Simulation summary

Formula, System, Theory, Remark, "Log10 of the reaction probability per collision from the gas (300 °C, if the layer doesn't block it)"
the reaction Ir(MeCp)(cod)* → Ir(cyclo[CCH2CH2CHCHCH2CH2CH])(MeCp)* + H* on Ir(211) precovered with 7.7 NH per nm², "1.82 nm² cell, cod: 1,5-cyclooctadiene", harmonic transition-state theory on r2SCAN+rVV10//rev-vdW-DF2, "the same calculation in rev-vdW-DF2 missed its lab check on clean surfaces' barriers; any barrier to entering the layer is left out; DFT didn't follow the whole path; may be too fast, as any rise to the separated fragments isn't counted", -0.3
reaction Rh(EtCp)(CO)2* → Rh(CO)2* + (EtCp)* on Rh(111) precovered with 7.6 CO per nm², supercell area of 1.57 nm², harmonic transition-state theory on r2SCAN+rVV10//rev-vdW-DF2, "the same calculation in rev-vdW-DF2 missed its lab check on clean surfaces' barriers; the energy of spin polarization is rev-vdW-DF2's; any barrier to entering the layer is left out; only an estimate, as no saddle converged; the slab's lower magnetic state isn't used; may be too fast, as any rise to the separated fragments isn't counted", -1.5
surface reaction CH3CH2OH_ads → CH3CH2O_ads + H_ads on Mo(110) with 4.5 × 10¹⁴ cm⁻² of preadsorbed N(CH3)2, supercell area of 1.12 nm², harmonic transition-state theory on r2SCAN+rVV10//rev-vdW-DF2, "the same calculation in rev-vdW-DF2 missed its lab check on clean surfaces' barriers; the layer rearranges into a higher form than its reference, and a lower one may exist; any barrier to entering the layer is left out", -1.5
reaction HCHO* → CH2* + O* on Ru(0001) precovered with 1.3 COD per nm², "1.59 nm² cell, cod: 1,5-cyclooctadiene", harmonic transition-state theory on r2SCAN+rVV10//rev-vdW-DF2, the same calculation in rev-vdW-DF2 missed its lab check on clean surfaces' barriers; any barrier to entering the layer is left out, 0.0